Computed values

r²SCAN+rVV10 gives cubic Fr2LiTlCl6 (No. 225) a me* of 0.50 mₑ.

r²SCAN+rVV10 gives Rb2NaYCl6 (P21/c) a me* of 5.00 mₑ.

DFT-r2SCAN predicts that rhombohedral RhBO3 (No. 167) has a me* of 1.90 mₑ.

DFT-r2SCAN predicts that monoclinic AgCrO4 (No. 14) has a me* of 2.10 mₑ.

DFT-r2SCAN gives CdHPO3 (R-3) a me* of 0.52 mₑ.

DFT-r2SCAN gives LiVFeSi (F-43m) a me* of 0.63 mₑ.

DFT-r2SCAN predicts that rhombohedral ordered K0.5Na0.5GaH4 (No. 166) has a me* of 0.45 mₑ.

r²SCAN+rVV10 predicts that Rb2Mg3SiAs4 (C222) has a me* of 0.50 mₑ.

r²SCAN+rVV10 gives monoclinic Bi4MgS7 (No. 8) a me* of 0.28 mₑ.

DFT-r2SCAN gives triclinic BiGeF5 (No. 1) a me* of 1.50 mₑ.

r²SCAN+rVV10 gives triclinic C20H20MnN2O8 (No. 2) a me* of 3.30 mₑ.

r²SCAN+rVV10 predicts that triclinic C3H7NO (No. 2) has a me* of 3.30 mₑ.

r²SCAN+rVV10 gives Cu2CdGeTe4 (I-42m) a me* of 0.21 mₑ.

r²SCAN+rVV10 gives tetragonal Sr2H2IBr (No. 99) a me* of 0.52 mₑ.

r²SCAN+U+rVV10 predicts that orthorhombic MnSnCl4 (No. 31) has a me* of 0.55 mₑ.

DFT-r2SCAN gives Na5VO4F2 (Amm2) a me* of 5.20 mₑ.

r²SCAN+U+rVV10 predicts that orthorhombic Rb2KTiCl6 (No. 71) has a me* of 4.30 mₑ.

r²SCAN+rVV10 gives C12H13N3O4 (Cc) a me* of 21.00 mₑ.

r²SCAN+rVV10 gives orthorhombic K2CuBr2Cl2 (No. 69) a me* of 3.60 mₑ.

DFT-r2SCAN gives Na3Bi2PuS6 (C2/m) a me* of 10.00 mₑ.

DFT-r2SCAN predicts that Na2Cu2PuS4 (C2/m) has a me* of 7.40 mₑ.

r²SCAN+rVV10 gives orthorhombic Na3IBr2 (No. 71) a me* of 0.32 mₑ.

DFT-r2SCAN predicts that monoclinic La3CF5 (No. 15) has a me* of 3.60 mₑ.

r²SCAN+U predicts that monoclinic Ca2CrVO7 (No. 8) has a me* of 3.90 mₑ.

r²SCAN+rVV10 predicts that monoclinic RbPb3Br7 (No. 12) has a me* of 0.43 mₑ.

DFT-r2SCAN predicts that triclinic AgAuHF6 (No. 1) has a me* of 9.80 mₑ.

r²SCAN+rVV10 gives C14H12CdN6O2S2 (P21/c) a me* of 7.70 mₑ.

DFT-r2SCAN gives cubic Na2Mg2P3O9N (No. 198) a me* of 0.50 mₑ.

r²SCAN+rVV10 predicts that orthorhombic Na2MnSe2 (No. 72) has a me* of 0.53 mₑ.

DFT-r2SCAN predicts that cubic MgNbRuAl (No. 216) has a me* of 0.35 mₑ.

r²SCAN+rVV10 predicts that monoclinic CsAgCdCl4 (No. 11) has a me* of 0.47 mₑ.

Experimentally, Ga2Te3 (α, cubic, F-43m) has an electron mass of 0.39 m_e. r²SCAN+rVV10 predicts that monoclinic Ga2Te3 (No. 12) has a me* of 0.23 mₑ.